DFT results

Within HSE06 + spin-orbit coupling, the interface of In0.125Ga0.875As0.6875P0.3125 with AlxGa1−xAs (x = 0.75), pseudomorphic on In0.125Al0.875As(110) is found to have a conduction band step from In0.125Ga0.875As0.6875P0.3125 to Al0.75Ga0.25As of 0.404 eV, a valence band step from Al0.75Ga0.25As to In0.125Ga0.875As0.6875P0.3125 of 0.318 eV, a theoretical band gap of In0.125Ga0.875As0.6875P0.3125 of 1.22 eV and a theoretical band gap of Al0.75Ga0.25As of 1.94 eV.

Fddd Ag2SO4(011) on I-42d CuInSe2(110) was studied in r2SCAN+rVV10 with HSE06 band edges, where its valence band step from CuInSe2 to Ag2SO4 equals -1.47 eV and its conduction band step from CuInSe2 to Ag2SO4 equals 0.952 eV.